Calculated properties

PBEsol ΔSCF on r²SCAN+rVV10 geometries predicts that a surface O atom (bonded to H and Si, and to B of the adsorbate; 3.3 Å below the adsorbate-free surface's top heavy atom) beside intact adsorbed BCl3 on α-cristobalite SiO2(101) with 2.4 OSiMe3 and 2.4 OH per nm² (coverage 0.61 per nm²) (remark: its lab check passed, but had no case like this; one of several forms of this termination; at best metastable, as a reacted form is lower) has an O 1s core-level binding energy (CLBE, from the surface's pre-adsorption vacuum level, aligned to one measured peak) of 539.62 eV and an O 1s CLS relative to the substrate component of 2.40 eV.